First-principles data

Q: What does r2SCAN give for Ga3Lu5 (space group P63/mcm, No. 193)?
A: The width of hyperbolic range is 0.00 eV and the mean interband ε2 from 800 to 2500 nm is 33.

Q: What does r2SCAN give for In2Zn2Au4Sr3 (space group P-3m1, No. 164)?
A: The formation energy is -0.58 eV/atom.

Task: estimate the r2SCAN+rVV10 result for Cs2Ag2Cl5 (space group P4/mmm).
Answer: absorption of a small sphere in water (400 to 700 nm) 5.0 μm²/μm³ and absorption of a small sphere in water (700 to 1350 nm) 21 μm²/μm³

Q: What does r2SCAN give for Cu2PtPd3 (space group Cmmm, No. 65)?
A: The plasma frequency is 5.25 eV, the rms Fermi velocity is 3.72 ×10⁵ m/s, the resistivity times mean free path is 8.19 ×10⁻¹⁶ Ω m², the lowest plasma frequency is 4.73 eV, the highest plasma frequency is 5.63 eV and the resistivity times mean free path along best axis is 7.85 ×10⁻¹⁶ Ω m².

Task: estimate the r2SCAN shifted to the HSE06 gap result for RhCu2Sr3O9 (space group P-3m1, No. 164).
Answer: refractive index at long wavelengths 4.18, electronic permittivity 17.4, refractive index at 589 nm 3.47, birefringence at long wavelengths 0.262, birefringence at 589 nm 0.378 and onset of direct absorption at 1 per μm 1.12 eV

Q: What does r2SCAN give for Zr4Sb3 (space group I-43d, No. 220)?
A: The bulk modulus is 111 GPa.

Task: estimate the r2SCAN+rVV10 result for C14H12CaN2O10 (space group P-1, No. 2).
Answer: electrons per atom (filled shells, H 1s) 0.6 and band centre from the valence band top (filled shells, H 1s) -5.53 eV

Q: What does r2SCAN give for In2Au8Cu3 (space group Cmmm, No. 65)?
A: The states at the Fermi level per eV per atom of its element (Cu 3d) is 0.089, the states at the Fermi level per eV per atom of its element (Au 5d) is 0.089, the states at the Fermi level per eV per atom of its element (In 5s) is 0.097 and the states at the Fermi level per eV per atom of its element (In 5p) is 0.54.